First-principles data

Crystal; Symmetry; System; Functional; Result; measured
hexagonal Au2LaNi3; P6/mmm, No. 191; -; PBEsol; "shear modulus G 61 GPa; E-modulus 160 GPa"; -
ZnSnSiO5; P-1; -; r2SCAN+rVV10; computed direct band gap 3.51 eV; -
cubic GeIn3Pd4; Im-3m, No. 229; -; r2SCAN; cell volume per atom 17.1 Å^3/atom; -
rhombohedral CaK2Sc2Te5; R3m, No. 160; -; r2SCAN; cell volume per atom 33.0 Å^3/atom; -
In2Ge3Sb2; Pm; no spin; r2SCAN+rVV10; "density 5.54 g/cc; cohesive energy Ec 3.34 eV per atom; D(EF) 0.007 per eV per atom"; -
hexagonal Mn3Ti2Zr3; P6/mmm, No. 191; -; r2SCAN; total magnetic moment per atom 0.11 μ_B/atom; -
Ge3SiTe5; P21/c; -; r2SCAN+rVV10; formation energy per atom -0.07 eV per atom; -
SrW5Si; I4/mmm; -; r2SCAN; total magnetic moment per atom 0.00 μ_B/atom; -
cubic HgPtRb2; Fm-3m, No. 225; -; r2SCAN; formation energy per atom -0.03 eV per atom; -
NiAs-type chromium monotelluride; -; double counting: fixed, kelvin: 600; r2SCAN+DMFT at 600 K with a fixed double counting, paramagnetic; "band gap of the paramagnetic state from DMFT 0.0 eV; max. long-lived local moment mz (DMFT, PM phase) 4.01 μB; maximum DMFT instantaneous local moment √⟨m_z²⟩ 4.14 μB"; CrTe (B8_1 (NiAs type), P63/mmc): band gap 0 eV (metallic, no gap)
CuIrO3; P21212; -; r2SCAN; cell volume per atom 10.8 Å^3/atom; -
orthorhombic strontium fluoride (SrF2); Amm2, No. 38; (131) slab; r2SCAN; E_surf 0.69 J/m²; SrF2 (fluorite, Fm-3m): surface energy 0.26 J/m² (controlled cleavage)
tetragonal CoS4ScV; P4122, No. 91; -; r2SCAN+rVV10; total magnetic moment per atom 0.14 μ_B/atom; -
triclinic CsF20In3NO2Sc3; P-1, No. 2; start: r²SCAN; derived from DFT (r2SCAN); Eg (r2SCAN starting point of G0W0) 3.80 eV; -
MgSe; Fm-3m; -; r2SCAN; "shear modulus G 10 GPa; E-modulus 28 GPa"; -
monoclinic FNW; Cm, No. 8; -; r2SCAN; formation energy per atom -1.42 eV per atom; -
Be4Sn5As4; F-43m; start: HSE06; GW (G₀W₀@HSE06); computed Eg 3.04 eV; -
cubic mercuric fluoride; -; (111) slab; r2SCAN; E_surf 0.34 J/m²; -
orthorhombic B2Co2Ni; Cmmm, No. 65; (131) slab; r2SCAN; work function Φ 4.80 eV; -
orthorhombic CaFeO4Ru; Pnma, No. 62; -; r2SCAN+U; density 4.83 g/cc; -
monoclinic Hf2Te5; P21/m, No. 11; -; r2SCAN+rVV10; formation energy per atom -0.79 eV per atom; -
MnAl3; I4/mmm; double counting: fixed, bands: pbesol, kelvin: 600; PBEsol+DMFT at 600 K with a fixed double counting; magnetic-ion contribution to the states at the poorer edge of the DMFT gap (0 if there is no gap or a wide band sets it) 0.00 %; -
rhombohedral Ge4Sn5; R-3m, No. 166; -; r2SCAN; "density 5.66 g/cc; E_compound − E_competing phases 136 meV atom⁻¹; cohesive energy Ec 3.40 eV per atom; D(EF) 0.16 per eV per atom"; -
monoclinic AlMo4N5; Pm, No. 6; -; r2SCAN; cell volume per atom 9.7 Å^3/atom; -
cubic CaCr2Te4; Fd-3m, No. 227; -; r2SCAN+rVV10; "maximum local magnetic moment 3.26 μB; μ_0M_s 0.33 T; E(lowest non-FM order) − E(FM) 25.8 meV per magnetic atom"; -
orthorhombic AlCuF7Sn; P212121, No. 19; -; r2SCAN+rVV10; "maximum local magnetic moment 0.77 μB; μ_0M_s 0.00 T; E(lowest non-FM order) − E(FM) -22 meV per magnetic atom"; -
orthorhombic dichromium phosphide (Cr2P); Pnma, No. 62; (111) slab; r2SCAN; work function Φ 3.72 eV; -
monoclinic C3N5Sc; P21/c, No. 14; -; r2SCAN+rVV10; total magnetic moment per atom 0.00 μ_B/atom; -
orthorhombic La2O5V; P212121, No. 19; -; r2SCAN+U; "density 6.44 g/cc; E_compound − E_competing phases 59 meV atom⁻¹"; -
HgGe2Bi2; Pm; -; r2SCAN+rVV10; computed Eg 0.00 eV; -
Bi2ZnZrO6; P21/c; -; r2SCAN+rVV10; cell volume per atom 14.2 Å^3/atom; -
monoclinic Ni2VW; Pm, No. 6; -; r2SCAN; formation energy per atom -0.12 eV per atom; -